HSE06 on r2SCAN geometries predicts that a Zn atom (bonded to 4 O at 1.90 to 2.01 Å) in a-In–Ga–Zn–O with cation ratio In:Ga:Zn = 1:3:6 (defect-free, quenched sample 2) (remark: such values missed their lab check; a learned potential made the glass) has a quadrupole coupling C_Q of ⁶⁷Zn of 18.4 MHz. HSE06 (relaxed in HSE06) gives interstitial O in amorphous In-Ga-Zn oxide (In:Ga:Zn = 1:1:2) (at a site where it rests at charge 0 as a peroxide ion, with O bonded to Ga at 1.93 Å, In at 2.19 Å, and O bonded to In at 2.07 Å, Zn at 2.20 Å) (remark: a learned potential made the glass; not checked against measurements, and a related check on crystals missed; the RPA puts such levels lower in energy; one site in one model) a transition level below conduction band (0/-2) of 0.96 eV. r2SCAN gives monoclinic HfO₂, space group P21/c, with Sc on 3.12% and Ta on 3.12% of cation sites (stress-free, one quasi-random Hf30ScTaO64 cell) (remark: not checked against measurements) a mean optical permittivity of 4.58. ωB97M-V without VV10//ωB97X-D3(BJ) predicts that gaseous Al(SH) (name: (sulfanyl)aluminium) has a dipole moment of 1.39 D. r2SCAN-D4/SMD//B3LYP-D4 gives F⁻-mediated splitting of Y(OH)₂(H₂O)-OY(OH)₂(H₂O) (Y₂O₃ model cluster) at its Y–O bond under aqueous conditions (3 further explicit waters, etchant at 1 mol/L, a path on which the metal first binds the new group) (remark: this method missed its lab check; the change with temperature is unreliable; the metal has fewer neighbors than in many solids, so may react far more easily than its film; the metal may hold too few waters; ωB97M-V's barriers on metals are below measured ones; forms with a further bridge, which can be much lower, were left out) a log10 of the Eyring rate per bond in s⁻¹ (80 °C, 1 mol/L of etchant) of 3.5. RPBE ΔSCF on r2SCAN+rVV10 geometries gives a surface Ti atom (bonded to 7 Si, and to Cl of the adsorbate; 0.1 Å above the adsorbate-free surface's top heavy atom) beside reacted HCl (split into Cl (on Ti) and H (on Si and Ti)) on bare TiSi₂ (001) substrate (C54 phase) (coverage 0.64 per nm²) (remark: its lab check passed, but had no case like this; the thin slab distorts; the surface is metastable, as it has a lower form; includes a rearrangement of the slab; other products may be lower) a core-level Ti 2p3/2 binding-energy shift (relative to the substrate's own line) of 0.63 eV. ωB97M-V/SMD//B3LYP-D4 predicts that the wet-etch reaction in which aqueous HF₂⁻ breaks the Si-Si bond of silicon modeled as a SiH₂(SiH₃)-SiH₃ cluster (3 further explicit waters, etchant at 1 mol/L, associative path) (remark: this method missed its lab check) has a Gibbs energy of the reactant complex relative to the separated reactants (25 °C) of 29.6 kJ/mol, a Gibbs energy of the first transition state relative to the separated reactants (Si-F forms and 2 H transfers, 25 °C) of 71.5 kJ/mol, a Gibbs energy of the first intermediate relative to the separated reactants (adduct, 25 °C) of 63.3 kJ/mol, a Gibbs energy of the second intermediate relative to the separated reactants (with the bond broken and a new group on the center, 25 °C) of 97.9 kJ/mol, a Gibbs energy of the third intermediate relative to the separated reactants (with the bond broken and a new group on the center, 25 °C) of 96.1 kJ/mol and a Gibbs energy of the fourth transition state relative to the separated reactants (2 H transfers, 25 °C) of 96.7 kJ/mol. harmonic transition-state theory on RPBE//rev-vdW-DF2 gives the elementary step *BF → *B + *F on W(110) a log10 of the forward rate constant in s⁻¹ (200 °C) of -3.0, a log10 of the forward rate constant in s⁻¹ (300 °C) of -0.4, a log10 of the forward rate constant in s⁻¹ (400 °C) of 1.5 and a log10 of the backward rate constant in s⁻¹ (300 °C, per site at unit coverages) of 5.0.